SevenNet-0 (machine-learned potential) predicts that hexagonal ordered Mg0.25Cd0.75B2 (P6/mmm) has a ΔH_mix relative to MgB2 (P6/mmm) and CdB2 (P6/mmm) of -5.342 meV atom⁻¹.